First-principles data

Q: What does r2SCAN give for V_SiH_3 near the interface of amorphous SiO2 on amorphous InGaZnO4 (1.8 Å into the amorphous SiO2 from interface 1) (remark: one site in one model; this method missed its lab check)?
A: The oxygen-hydrogen bond length, charge state +1 is 1.003 Å, the harmonic-approximation O-H stretch wavenumber ν̃ at q = +1 is 2899 1/cm, the anharmonic O-H stretch vibration wavenumber, q = +1 is 2420 1/cm, the O-D stretch frequency in the harmonic approximation, charge state +1 is 2111 1/cm and the anharmonic fundamental O–²H stretch wavenumber, charge state +1 is 1864 1/cm.